We ran DFT (r2SCAN) on monoclinic N₄NaO₂Re₃ [C2/c, no. 15] and found that its E_f is -0.68 eV atom⁻¹.